First-principles data

HSEsol predicts that Cd incorporated on the In sublattice (CdIn) in InNi4U [F-43m] (site fraction 1/4) (remark: doubtful: the cells may be in different spin or electronic states, so their differences needn't come from the stated change) has a density of states within about 0.4 eV of the Fermi level of 0.462 states/eV per atom, a spin polarisation near the Fermi level of -11.24 %, a net spin moment of the cell of 10.85 μB and a largest spin moment on one atom of 0.960 μB.
HSE06 predicts that Au substituting for Pt in HfRhPtZn [I-4m2] (1 in 8) has a density of states within about 0.4 eV of the Fermi level of 0.261 states/eV per atom.
HSE06 predicts that a neutral In vacancy defect (VIn) in In2AgNb [P4/mmm] (32-atom simulation cell) has a density of states within about 0.4 eV of the Fermi level of 0.290 states/eV per atom.
r2SCAN gives Sr incorporated on the Np sublattice (SrNp) in Al2Np [Fd-3m] (12.5% Sr doping) a density of states within about 0.4 eV of the Fermi level of 0.796 states/eV per atom, a spin polarisation near the Fermi level of 45.21 %, a net spin moment of the cell of 30.92 μB and a largest spin moment on one atom of 4.033 μB.
PBEsol predicts that Hf incorporated on the Zr sublattice (HfZr) (next to 1 B and 5 N) in Zr5BN4 [I4/m] (site fraction 1/15) has a density of states within about 0.4 eV of the Fermi level of 0.278 states/eV per atom.
HSEsol predicts that Sb incorporated on the Sn sublattice (SbSn) in SnIrRuMg [F-43m] (25% Sb doping) has a density of states within about 0.4 eV of the Fermi level of 0.180 states/eV per atom.
HISS gives a neutral La vacancy defect (VLa) (site 1 of 2) in La5BaS8 [I-4] (28-atom simulation cell) (remark: doubtful: the cell, or its vacuum, may be too small for this result) a density of states within about 0.4 eV of the Fermi level of 0.422 states/eV per atom.
r²SCAN+SOC predicts that In incorporated on the Mg sublattice (InMg) (site 1 of 3) in Ag6YMg5 [P2/m] (20% In doping) has a density of states within about 0.4 eV of the Fermi level of 0.263 states/eV per atom.
r²SCAN+rVV10 gives Mg substituting for Ti in TiCu2 [Fd-3m] (1 in 8) a density of states within about 0.4 eV of the Fermi level of 0.745 states/eV per atom, a spin polarisation near the Fermi level of 12.59 %, a net spin moment of the cell of 13 μB and a largest spin moment on one atom of 1.407 μB.
SOGGA predicts that a neutral P vacancy defect (VP) (next to 5 Co and 1 Ni) in NiCo3P4 [Pm] (32-atom simulation cell) has a density of states within about 0.4 eV of the Fermi level of 0.503 states/eV per atom.
PBEsol gives GeSi7C7Sn [R3m] a density of states within about 0.4 eV of the Fermi level of 0.105 states/eV per atom.
BEEF-vdW predicts that La4CoBiSb [Amm2] has a density of states within about 0.4 eV of the Fermi level of 0.805 states/eV per atom and an energy of mixing from La4CoBi2 and La4CoSb2 in the Cmmm structure of 1.113 meV/atom.